Relaxed structures from a DFT study of these cases:
- an O vacancy with added H near the interface of SiO2 on Si0.75Ge0.25(001) strained to Si
- an O vacancy near the interface of SiO2 on Si0.75Ge0.25(001) strained to Si

They can include metastable forms and reference structures, such as a clean host or a free molecule. Learned potentials proposed many of the starting structures, and made any amorphous part.

A periodic cell (Ge20H7O68Si113, charge +1), relaxed in r2SCAN:
208
Lattice="10.8886 0 0 0 10.8886 0 0.5327 0.1803 30.2467" pbc="T T T"
O 2.812 8.187 0.152
O 8.334 2.695 0.252
Si 4.376 4.12 0.638
Si 1.658 7.092 0.603
Si 3.928 9.315 0.626
Si 1.258 1.283 0.71
Si 9.134 9.094 0.724
Si 7.239 1.568 0.766
Si 9.448 3.763 0.845
Si 7.443 7.365 0.752
Si 2.796 5.407 1.862
Si 5.57 8.187 1.94
Si 2.799 0.021 1.965
Si 5.66 2.761 2.046
Si 8.309 5.509 1.962
Si 0.08 8.189 1.959
Si 8.276 10.832 2.083
Si 10.925 2.592 2.2
Si 4.196 1.385 3.318
Si 1.488 4.057 3.331
Si 4.192 6.758 3.266
Si 1.452 9.531 3.344
Si 6.982 4.132 3.396
Si 9.686 6.789 3.372
Si 6.842 9.532 3.405
Si 9.597 1.248 3.521
Si 2.86 2.735 4.713
Si 2.851 8.148 4.656
Si 8.279 8.162 4.711
Si 8.29 2.724 4.777
Ge 0.117 5.39 4.764
Ge 5.509 5.415 4.75
Ge 0.103 10.789 4.848
Ge 5.488 10.886 4.784
Ge 1.504 1.367 6.149
Ge 1.516 6.806 6.135
Ge 6.918 6.812 6.141
Si 4.136 9.472 6.14
Ge 6.914 1.375 6.18
Si 4.17 4.037 6.173
Si 9.64 4.027 6.176
Si 9.592 9.442 6.201
Si 2.843 5.415 7.548
Si 8.26 5.384 7.508
Si 10.979 8.11 7.546
Si 5.521 8.163 7.532
Si 2.823 10.839 7.531
Si 5.523 2.7 7.566
Si 10.996 2.691 7.555
Si 8.269 10.844 7.557
Si 4.176 1.305 8.9
Si 9.621 1.333 8.917
Si 1.488 4.032 8.9
Si 6.915 4.041 8.905
Si 9.596 6.737 8.869
Si 4.186 6.795 8.916
Si 1.46 9.481 8.888
Si 6.894 9.488 8.915
Si 8.256 8.095 10.238
Si 2.883 2.702 10.26
Si 8.259 2.69 10.289
Ge 10.921 5.341 10.255
Ge 5.549 5.402 10.306
Si 2.831 8.167 10.277
Ge 5.502 10.821 10.335
Ge 10.972 10.819 10.298
Ge 1.421 6.771 11.593
Si 9.558 9.424 11.634
Ge 1.54 1.333 11.653
Ge 6.88 1.366 11.739
Si 4.199 4.03 11.707
Si 9.582 4.001 11.717
Ge 6.947 6.768 11.754
Si 4.164 9.441 11.769
Si 10.987 2.635 13
Si 2.764 5.388 12.951
Si 10.911 8.084 12.994
Si 8.185 10.721 13.017
Si 2.877 10.888 13.121
Si 5.551 2.767 13.203
Si 8.301 5.377 13.168
Si 5.513 8.059 13.165
Si 9.674 1.122 14.223
Si 1.446 4.022 14.318
Si 1.424 9.434 14.256
Si 4.064 6.659 14.424
Si 9.64 6.775 14.494
Si 6.857 9.448 14.526
Si 4.203 1.405 14.561
Si 7.057 3.992 14.641
Si 2.769 8.182 15.629
Si 10.982 10.695 15.619
Si 8.536 2.518 15.651
Si 3.041 3.069 15.768
Ge 11.093 5.421 15.806
Si 8.268 8.109 15.869
Ge 5.571 10.92 15.992
Si 4.136 5.091 16.232
O 1.139 0.836 16.358
Ge 6.339 4.852 16.846
Si 10.155 3.589 16.949
Si 7.478 1.063 17.121
Si 1.822 6.637 17.076
Si 4.01 9.485 17.101
Si 9.515 9.63 17.101
O 2.442 2.729 17.307
Si 0.958 2.049 17.418
O 3.133 5.705 17.41
Ge 7.15 7.014 17.709
O 8.489 10.804 17.691
H 3.096 10.323 17.931
H 9.616 3.929 18.283
O 10.13 8.897 18.429
O 1.277 7.191 18.5
Si 5.431 8.428 18.599
O 7.405 2.021 18.673
O 0.511 1.329 18.806
Si 6.746 3.645 18.89
H 8.096 1.719 19.34
Si 10.853 7.708 19.268
O 6.024 9.801 19.335
O 9.867 6.434 19.483
O 7.893 4.512 19.656
Si 8.283 6.125 19.668
O 4.802 7.518 19.808
O 5.504 3.382 19.876
Si 10.947 1.392 20.349
O 9.294 1.246 20.546
O 4.75 0.958 20.589
O 0.439 8.324 20.679
Si 5.651 10.515 20.751
O 0.531 2.809 20.919
Si 4.679 2.529 21.006
O 3.156 3.024 20.993
O 0.699 10.992 21.094
O 7.886 6.627 21.159
Si 4.581 7.819 21.389
O 7.043 11.008 21.402
O 1.622 5.114 21.573
O 4.874 9.404 21.643
Si 10.99 9.579 21.633
O 9.366 9.739 21.646
Si 8.601 0.271 21.712
Si 1.771 3.49 21.711
O 3.065 7.422 21.753
O 5.571 6.92 22.286
O 5.361 2.748 22.454
Si 2.342 6.204 22.533
Si 7.053 6.331 22.525
O 7.021 4.74 22.838
O 0.693 9.316 23.095
O 8.802 0.904 23.169
O 1.631 2.927 23.209
O 3.474 5.348 23.305
Si 6.204 3.55 23.588
O 1.329 6.813 23.619
O 7.679 7.119 23.777
H 2.019 3.364 23.976
Si 0.665 8.156 24.222
O 7.152 2.506 24.369
Si 8.091 1.209 24.596
O 10.05 7.785 24.589
O 5.258 4.206 24.724
Si 3.929 5.112 24.831
Si 8.616 7.293 25.081
O 7.224 10.801 25.08
O 2.714 4.256 25.489
O 4.17 6.53 25.549
O 1.432 8.684 25.515
O 9.281 1.545 25.631
O 8.721 5.855 25.826
O 5.497 8.827 25.908
O 8.038 8.45 26.057
Si 6.908 9.608 26.154
H 2.901 10.639 26.172
O 0.743 2.707 26.318
Si 4.613 7.66 26.631
Si 2.21 9.459 26.701
Si 10.143 2.244 26.803
Si 2.003 3.6 26.792
O 9.37 3.612 27.225
Si 8.965 5.184 27.282
O 3.308 8.383 27.262
O 3.087 2.663 27.529
O 5.249 4.205 27.627
O 6.889 10.282 27.623
O 1.581 4.806 27.767
O 5.472 6.873 27.763
O 1.144 9.937 27.823
O 10.328 1.131 27.974
O 5.325 1.494 27.975
O 10.152 6.039 28.002
O 7.596 5.304 28.117
Si 4.526 2.872 28.23
Si 6.014 5.46 28.347
Si 6.114 0.287 28.722
Si 0.578 5.528 28.805
Si 11.01 10.767 28.768
O 9.907 9.745 29.39
O 1.4 6.724 29.512
O 5.086 10.219 29.535
H 7.685 7.314 29.565
O 7.192 0.975 29.699
O 4.37 3.165 29.816
O 10.952 4.435 29.872
O 5.726 5.388 29.946
H 2.346 2.418 29.997
O 0.89 0.413 30.079

A periodic cell (Ge20H7O68Si113, charge +1), relaxed in r2SCAN:
208
Lattice="10.8886 0 0 0 10.8886 0 0.5327 0.1803 30.2467" pbc="T T T"
O 2.814 8.184 0.161
O 8.333 2.694 0.254
Si 4.382 4.109 0.641
Si 1.661 7.087 0.606
Si 3.928 9.313 0.634
Si 1.265 1.272 0.71
Si 9.136 9.091 0.724
Si 7.242 1.564 0.77
Si 9.45 3.761 0.841
Si 7.446 7.362 0.751
Si 2.801 5.401 1.861
Si 5.573 8.183 1.94
Si 2.802 0.018 1.974
Si 8.31 5.505 1.96
Si 0.081 8.185 1.959
Si 5.662 2.754 2.053
Si 8.28 10.829 2.085
Si 0.039 2.587 2.193
Si 4.198 1.38 3.323
Si 1.49 4.051 3.326
Si 4.193 6.754 3.264
Si 1.452 9.527 3.347
Si 6.984 4.13 3.396
Si 9.686 6.785 3.37
Si 6.844 9.528 3.404
Si 9.6 1.246 3.519
Si 2.859 2.732 4.71
Ge 5.51 5.412 4.749
Si 2.852 8.143 4.655
Si 8.28 8.158 4.709
Si 8.291 2.721 4.775
Ge 0.118 5.384 4.759
Ge 0.104 10.787 4.848
Ge 5.491 10.88 4.784
Ge 1.504 1.367 6.148
Ge 1.515 6.8 6.13
Ge 6.917 6.811 6.137
Si 4.137 9.468 6.138
Ge 6.915 1.37 6.176
Si 4.169 4.034 6.169
Si 9.64 4.026 6.173
Si 9.592 9.439 6.198
Si 2.841 5.409 7.544
Si 8.258 5.383 7.502
Si 10.978 8.106 7.538
Si 5.522 8.161 7.531
Si 2.824 10.838 7.527
Si 5.522 2.695 7.559
Si 10.994 2.691 7.554
Si 8.269 10.841 7.555
Si 4.177 1.302 8.896
Si 9.618 1.332 8.912
Si 1.485 4.031 8.901
Si 6.912 4.037 8.895
Si 9.592 6.738 8.862
Si 4.183 6.789 8.908
Si 1.459 9.479 8.878
Si 6.896 9.486 8.915
Si 8.257 8.093 10.238
Si 2.88 2.694 10.256
Si 8.253 2.689 10.28
Ge 10.914 5.345 10.251
Ge 5.546 5.397 10.296
Si 2.832 8.166 10.262
Ge 5.504 10.821 10.335
Ge 10.969 10.812 10.287
Ge 1.541 1.318 11.644
Ge 1.407 6.791 11.58
Si 9.556 9.43 11.634
Ge 6.881 1.368 11.74
Si 4.194 4.027 11.698
Si 9.572 4.004 11.706
Ge 6.944 6.757 11.742
Si 4.169 9.427 11.758
Si 2.754 5.401 12.92
Si 10.969 2.616 12.97
Si 10.911 8.101 13.003
Si 8.185 10.721 13.02
Si 2.872 10.86 13.111
Si 5.551 2.777 13.203
Si 8.286 5.368 13.164
Si 5.525 8.055 13.156
Si 9.671 1.132 14.227
Si 1.406 4.038 14.261
Si 1.429 9.433 14.295
Si 4.043 6.672 14.397
Si 4.242 1.334 14.533
Si 9.617 6.788 14.473
Si 6.856 9.442 14.522
Si 7.04 4.006 14.661
Si 3.083 3.078 15.577
Si 11.009 10.747 15.637
Si 8.485 2.481 15.654
Si 2.784 8.169 15.658
Ge 11.066 5.423 15.769
Si 8.29 8.139 15.872
Ge 5.62 10.91 16.008
Si 4.159 5.089 16.168
O 1.169 0.958 16.337
Si 10.065 3.636 16.929
Ge 6.331 4.871 16.877
Si 1.799 6.599 17.053
Si 4.033 9.489 17.106
Si 9.529 9.674 17.119
Si 7.451 1.101 17.228
O 2.403 2.828 17.324
Si 0.817 2.084 17.436
O 3.038 5.528 17.361
Ge 7.155 7.035 17.698
O 8.488 10.813 17.708
H 2.544 3.682 17.793
H 3.096 10.332 17.908
H 9.575 3.989 18.271
O 10.172 8.889 18.403
O 1.275 7.127 18.49
O 7.15 2.029 18.55
Si 5.458 8.451 18.616
O 0.492 1.341 18.817
Si 6.735 3.579 18.872
Si 10.856 7.686 19.256
O 6.05 9.822 19.338
O 9.856 6.423 19.455
O 7.893 4.49 19.602
Si 8.273 6.093 19.644
O 4.829 7.53 19.816
O 5.486 3.481 19.899
Si 10.966 1.379 20.395
O 4.809 0.997 20.584
O 9.368 1.259 20.666
O 0.459 8.295 20.661
Si 5.692 10.543 20.758
O 0.6 2.803 20.909
Si 4.724 2.564 21.01
O 3.188 3.034 20.987
O 7.885 6.601 21.134
O 0.772 10.957 21.056
Si 4.605 7.846 21.399
O 7.074 10.974 21.453
O 1.658 5.113 21.589
O 4.872 9.437 21.626
Si 11.025 9.563 21.612
O 9.406 9.727 21.643
Si 8.636 0.263 21.74
Si 1.814 3.489 21.727
O 3.094 7.425 21.762
O 5.605 6.969 22.307
O 5.38 2.767 22.472
Si 2.376 6.208 22.547
Si 7.079 6.347 22.522
O 7.03 4.765 22.869
O 0.728 9.298 23.075
O 8.822 0.835 23.23
O 1.678 2.914 23.22
O 3.512 5.354 23.317
Si 6.228 3.559 23.605
O 1.359 6.809 23.635
O 7.757 7.141 23.745
H 2.054 3.352 23.991
Si 0.708 8.165 24.224
O 7.185 2.513 24.371
Si 8.092 1.197 24.623
O 10.104 7.803 24.649
O 5.277 4.198 24.752
Si 3.949 5.105 24.846
Si 8.651 7.309 25.079
O 7.19 10.819 25.121
O 2.724 4.248 25.491
O 1.505 8.723 25.487
O 4.174 6.517 25.58
O 9.271 1.53 25.674
O 8.729 5.866 25.824
O 5.496 8.815 25.927
O 8.043 8.457 26.047
Si 6.904 9.603 26.17
H 2.951 10.659 26.243
O 0.749 2.701 26.322
Si 4.615 7.651 26.655
Si 2.238 9.469 26.717
Si 10.149 2.245 26.82
Si 2.01 3.595 26.793
O 9.386 3.622 27.231
Si 8.975 5.193 27.278
O 3.313 8.376 27.292
O 3.095 2.66 27.534
O 5.261 4.199 27.638
O 6.891 10.254 27.651
O 1.586 4.802 27.768
O 5.476 6.869 27.791
O 1.136 9.928 27.815
O 10.348 1.147 28.005
O 5.335 1.488 27.977
O 10.16 6.048 28.002
O 7.607 5.308 28.117
Si 4.534 2.865 28.233
Si 6.027 5.454 28.356
Si 6.115 0.279 28.73
Si 0.584 5.527 28.802
Si 11.019 10.763 28.773
O 9.909 9.746 29.393
O 1.406 6.719 29.514
O 5.077 10.226 29.547
H 7.689 7.311 29.565
O 7.192 0.969 29.708
O 4.376 3.155 29.821
O 10.952 4.435 29.87
H 2.348 2.406 29.992
O 5.747 5.373 29.958
O 0.912 0.383 30.089

A periodic cell (Ge20H7O68Si113, charge +1), relaxed in HSE06:
208
Lattice="10.8886 0 0 0 10.8886 0 0.5327 0.1803 30.2467" pbc="T T T"
O 2.83 8.192 0.179
O 8.336 2.712 0.276
Si 4.41 4.133 0.636
Si 1.673 7.098 0.613
Si 3.946 9.317 0.646
Si 1.284 1.285 0.72
Si 7.255 1.57 0.773
Si 7.468 7.382 0.78
Si 9.159 9.111 0.751
Si 9.451 3.781 0.854
Si 2.829 5.421 1.866
Si 2.818 0.028 1.979
Si 8.327 5.524 1.983
Si 0.103 8.199 1.973
Si 5.592 8.202 1.957
Si 5.681 2.772 2.051
Si 8.298 10.85 2.099
Si 0.057 2.61 2.192
Si 4.213 1.401 3.32
Si 1.514 4.07 3.325
Si 4.216 6.775 3.275
Si 7.002 4.145 3.401
Si 9.707 6.805 3.382
Si 1.475 9.543 3.354
Si 6.864 9.549 3.413
Si 9.619 1.274 3.524
Si 2.882 2.754 4.711
Si 2.877 8.166 4.661
Si 8.304 8.184 4.712
Si 8.314 2.751 4.78
Ge 0.146 5.406 4.762
Ge 5.539 5.436 4.754
Ge 0.127 10.811 4.846
Ge 5.509 10.908 4.785
Ge 1.541 6.826 6.133
Ge 6.952 6.833 6.147
Si 4.16 9.495 6.141
Ge 1.526 1.387 6.152
Ge 6.934 1.401 6.175
Si 4.193 4.062 6.163
Si 9.666 4.052 6.178
Si 9.614 9.466 6.197
Si 2.873 5.435 7.539
Si 8.308 5.419 7.521
Si 11.007 8.141 7.534
Si 5.547 8.187 7.526
Si 2.848 10.86 7.534
Si 8.293 10.874 7.544
Si 5.545 2.735 7.555
Si 11.017 2.717 7.554
Si 4.192 1.349 8.885
Si 9.639 1.36 8.907
Si 1.52 4.057 8.888
Si 6.943 4.072 8.888
Si 4.204 6.822 8.903
Si 9.654 6.778 8.883
Si 1.482 9.5 8.887
Si 6.922 9.52 8.894
Si 8.297 8.15 10.218
Si 2.888 2.725 10.258
Si 8.287 2.73 10.27
Ge 5.571 5.431 10.283
Ge 11.009 5.388 10.269
Si 2.853 8.184 10.274
Ge 10.992 10.845 10.285
Ge 5.528 10.867 10.295
Si 9.592 9.463 11.641
Ge 1.54 1.355 11.658
Ge 6.901 1.398 11.702
Si 9.635 4.046 11.674
Si 4.222 4.053 11.682
Ge 1.512 6.786 11.677
Ge 6.974 6.817 11.696
Si 4.17 9.506 11.718
Si 10.993 2.677 12.996
Si 10.935 8.107 13.006
Si 8.219 10.797 12.993
Si 5.54 2.774 13.148
Si 2.898 5.395 13.059
Si 8.339 5.423 13.078
Si 5.566 8.172 13.066
Si 2.867 10.89 13.114
Si 9.618 1.251 14.249
Si 1.467 4.042 14.334
Si 1.43 9.44 14.298
Si 4.21 1.39 14.531
Si 7.023 4.082 14.482
Si 4.257 6.778 14.45
Si 9.627 6.805 14.48
Si 6.869 9.531 14.46
Si 10.937 10.762 15.598
Si 8.415 2.626 15.698
Si 2.816 8.176 15.676
Si 2.918 2.904 15.808
Ge 11.06 5.412 15.784
Si 8.287 8.237 15.81
Ge 5.978 5.673 15.983
Ge 5.592 10.944 15.952
O 1.093 0.914 16.323
Si 4.009 4.759 16.604
Si 10.095 3.618 16.984
Si 1.751 6.636 17.061
Si 3.957 9.612 17.092
Si 9.454 9.766 17.099
Si 7.343 1.191 17.193
O 2.359 2.675 17.381
Si 0.853 2.035 17.473
O 3.008 5.644 17.51
Ge 7.005 7.241 17.575
O 8.405 10.912 17.643
H 3.005 10.508 17.801
H 9.638 4.019 18.325
O 1.123 7.231 18.422
O 10.032 8.987 18.418
O 6.929 2.082 18.488
Si 5.322 8.572 18.621
O 0.428 1.262 18.82
O 7.613 4.575 19.203
Si 10.688 7.722 19.196
O 9.648 6.475 19.261
O 5.953 9.864 19.418
Si 8.071 6.112 19.456
Si 6.952 3.171 19.693
O 4.735 7.561 19.768
O 5.409 3.393 20.152
Si 10.926 1.249 20.39
O 9.334 1.056 20.652
O 11.162 8.204 20.653
O 4.742 0.919 20.816
H 7.713 2.687 20.833
Si 5.628 10.47 20.894
O 0.495 2.67 20.974
O 7.754 6.479 21.005
O 0.748 10.832 21.039
Si 4.605 2.478 21.238
O 3.071 2.905 21.2
Si 4.521 7.758 21.371
O 1.549 5.012 21.643
Si 10.993 9.469 21.645
O 7.044 10.826 21.559
O 3.018 7.297 21.718
O 4.805 9.325 21.7
Si 8.604 0.177 21.819
Si 1.66 3.39 21.825
O 9.394 9.657 21.852
O 5.531 6.851 22.232
Si 7.011 6.25 22.436
Si 2.316 6.107 22.558
O 5.256 2.675 22.703
O 6.968 4.67 22.8
O 0.821 9.191 23.048
O 8.766 0.907 23.237
O 1.434 2.898 23.336
O 3.47 5.277 23.323
Si 6.192 3.548 23.691
O 1.349 6.722 23.682
O 7.708 7.04 23.652
H 1.896 3.309 24.072
Si 0.68 8.089 24.218
O 7.182 2.556 24.48
O 10.034 7.778 24.504
Si 8.084 1.226 24.662
O 5.307 4.302 24.813
Si 3.922 5.12 24.86
Si 8.602 7.274 24.982
O 7.182 10.842 25.14
O 2.735 4.238 25.531
O 4.104 6.563 25.545
O 1.372 8.635 25.544
O 9.292 1.526 25.687
O 8.733 5.867 25.782
O 7.994 8.436 25.935
O 5.467 8.834 25.935
H 2.847 10.615 26.106
Si 6.888 9.6 26.153
O 0.758 2.709 26.376
Si 4.574 7.666 26.638
Si 2.169 9.451 26.686
Si 10.148 2.258 26.837
Si 2.027 3.593 26.836
O 9.37 3.637 27.213
Si 8.98 5.213 27.244
O 3.279 8.401 27.272
O 3.118 2.657 27.563
O 5.302 4.174 27.648
O 6.903 10.23 27.648
O 1.613 4.799 27.813
O 5.425 6.849 27.755
O 1.124 9.966 27.81
O 10.329 1.167 28.028
O 5.352 1.474 28
O 10.184 6.048 27.959
O 7.612 5.369 28.078
Si 4.562 2.856 28.252
Si 6.031 5.462 28.335
Si 6.145 0.264 28.736
Si 0.585 5.542 28.805
Si 11.019 10.787 28.785
O 9.928 9.763 29.422
O 1.401 6.731 29.531
H 7.717 7.32 29.596
O 5.115 10.216 29.565
O 7.219 0.961 29.712
O 4.401 3.168 29.833
O 10.926 4.472 29.874
O 5.765 5.388 29.938
H 2.391 2.417 30.017
O 0.929 0.413 30.085

A periodic cell (Ge20H7O68Si113, net moment 1 μB), relaxed in HSE06:
208
Lattice="10.8886 0 0 0 10.8886 0 0.5327 0.1803 30.2467" pbc="T T T"
O 2.832 8.199 0.173
O 8.337 2.718 0.27
Si 4.416 4.136 0.633
Si 1.676 7.103 0.61
Si 3.949 9.323 0.647
Si 1.292 1.291 0.717
Si 7.258 1.575 0.771
Si 7.474 7.39 0.781
Si 9.166 9.119 0.753
Si 9.452 3.787 0.851
Si 2.834 5.426 1.861
Si 2.823 0.036 1.98
Si 8.332 5.531 1.984
Si 0.109 8.205 1.974
Si 5.597 8.21 1.956
Si 5.686 2.778 2.051
Si 8.302 10.858 2.099
Si 0.059 2.614 2.187
Si 4.218 1.41 3.323
Si 1.517 4.076 3.323
Si 4.22 6.784 3.272
Si 7.005 4.154 3.402
Si 9.712 6.813 3.384
Si 1.479 9.551 3.355
Si 6.867 9.558 3.414
Si 9.622 1.284 3.525
Si 2.887 2.764 4.714
Si 2.883 8.175 4.662
Si 8.309 8.194 4.714
Ge 5.515 0.03 4.788
Si 8.319 2.761 4.782
Ge 0.153 5.415 4.764
Ge 5.544 5.449 4.753
Ge 0.131 10.823 4.846
Ge 1.547 6.837 6.137
Si 4.165 9.505 6.144
Ge 1.53 1.398 6.154
Ge 6.938 1.415 6.18
Si 4.198 4.079 6.164
Si 9.671 4.062 6.181
Ge 6.957 6.844 6.151
Si 9.618 9.479 6.198
Si 2.878 5.447 7.547
Si 8.315 5.431 7.524
Si 5.552 8.198 7.53
Si 11.012 8.155 7.536
Si 2.854 10.874 7.535
Si 8.3 10.888 7.549
Si 0.133 2.728 7.559
Si 5.554 2.759 7.556
Si 4.194 1.378 8.877
Si 9.644 1.373 8.916
Si 1.521 4.069 8.896
Si 6.956 4.087 8.899
Si 4.212 6.834 8.911
Si 9.662 6.791 8.886
Si 1.487 9.514 8.89
Si 6.925 9.536 8.896
Si 8.302 8.162 10.219
Si 2.89 2.74 10.269
Si 8.302 2.747 10.288
Ge 5.58 5.443 10.293
Ge 11.012 5.403 10.278
Si 2.858 8.2 10.278
Ge 5.532 10.903 10.278
Ge 11.002 10.861 10.294
Si 9.601 9.471 11.643
Ge 1.541 1.373 11.677
Ge 6.899 1.416 11.707
Si 4.226 4.067 11.692
Si 9.65 4.063 11.701
Ge 1.529 6.788 11.683
Ge 6.98 6.839 11.703
Si 4.172 9.556 11.694
Si 11.032 2.716 13.035
Si 10.941 8.104 13.003
Si 5.558 8.227 13.024
Si 8.23 10.817 12.987
Si 2.927 5.423 13.079
Si 8.329 5.429 13.097
Si 2.868 10.906 13.132
Si 5.538 2.782 13.162
Si 9.617 1.281 14.245
Si 1.431 9.432 14.302
Si 1.546 4.048 14.392
Si 4.293 6.85 14.406
Si 6.879 9.542 14.441
Si 6.979 4.123 14.507
Si 9.641 6.803 14.486
Si 4.189 1.422 14.561
Si 10.902 10.739 15.576
Si 8.381 2.645 15.685
Si 2.822 8.16 15.679
Ge 11.089 5.412 15.79
Si 8.265 8.216 15.796
Si 3.005 2.967 15.924
Ge 5.793 5.689 15.913
Ge 5.588 10.943 15.929
O 1.058 0.856 16.333
Si 10.077 3.617 16.956
Si 4.16 4.56 17.104
Si 1.804 6.592 17.086
Si 3.963 9.61 17.085
Si 9.42 9.75 17.077
Si 7.326 1.189 17.176
Si 0.797 2 17.446
O 2.294 2.626 17.42
Ge 6.956 7.175 17.502
O 3 5.62 17.627
O 8.39 10.911 17.623
H 3.027 10.515 17.804
H 9.639 4.011 18.306
O 1.109 7.254 18.393
O 10.005 8.993 18.409
O 6.912 2.057 18.491
Si 5.344 8.554 18.592
O 0.344 1.246 18.802
O 7.607 4.555 19.198
O 9.626 6.47 19.227
Si 10.667 7.717 19.16
Si 8.044 6.106 19.404
O 5.97 9.838 19.423
Si 6.945 3.156 19.684
O 4.745 7.547 19.749
O 5.414 3.378 20.189
Si 10.897 1.227 20.373
O 11.13 8.181 20.634
O 9.31 1.038 20.669
O 4.744 0.895 20.826
H 7.714 2.669 20.818
Si 5.626 10.441 20.888
O 0.491 2.636 20.972
O 7.738 6.47 20.97
O 0.727 10.81 21.018
O 3.072 2.87 21.233
Si 4.61 2.451 21.253
Si 4.518 7.737 21.344
O 1.544 4.981 21.637
Si 10.978 9.447 21.622
O 7.029 10.794 21.59
O 3.015 7.268 21.693
O 4.79 9.302 21.692
Si 8.59 0.155 21.83
Si 1.651 3.359 21.823
O 9.384 9.639 21.87
O 5.523 6.834 22.223
Si 7.009 6.239 22.401
Si 2.313 6.085 22.537
O 5.257 2.647 22.726
O 6.966 4.661 22.788
O 0.823 9.171 23.021
O 8.759 0.892 23.248
O 1.407 2.889 23.343
O 3.467 5.262 23.314
O 7.711 7.025 23.624
Si 6.196 3.543 23.685
O 1.348 6.704 23.666
H 1.881 3.307 24.066
Si 0.682 8.075 24.192
O 7.193 2.566 24.49
O 10.036 7.768 24.493
Si 8.082 1.228 24.665
O 5.312 4.304 24.808
Si 3.925 5.117 24.847
Si 8.597 7.269 24.954
O 7.171 10.852 25.152
O 2.74 4.238 25.531
O 4.104 6.561 25.532
O 1.373 8.626 25.52
O 9.294 1.522 25.692
O 8.73 5.869 25.77
O 7.986 8.434 25.906
O 5.461 8.836 25.936
Si 6.886 9.598 26.149
H 2.843 10.608 26.089
O 0.763 2.711 26.379
Si 4.569 7.662 26.628
Si 2.162 9.443 26.665
Si 10.151 2.261 26.836
Si 2.034 3.595 26.835
O 9.373 3.642 27.205
Si 8.983 5.219 27.231
O 3.27 8.395 27.259
O 3.126 2.658 27.561
O 5.314 4.17 27.642
O 6.907 10.218 27.65
O 5.42 6.846 27.747
O 1.621 4.8 27.814
O 1.113 9.963 27.785
O 10.192 6.052 27.943
O 10.333 1.173 28.03
O 5.36 1.471 27.992
O 7.618 5.378 28.07
Si 4.572 2.854 28.247
Si 6.035 5.464 28.328
Si 6.151 0.261 28.734
Si 0.588 5.547 28.799
Si 11.027 10.79 28.777
O 9.938 9.771 29.423
O 1.402 6.737 29.526
H 7.725 7.328 29.596
O 5.116 10.221 29.562
O 7.225 0.963 29.707
O 4.413 3.168 29.828
O 10.921 4.479 29.865
O 5.769 5.39 29.93
H 2.399 2.431 30.022
O 0.96 0.415 30.062
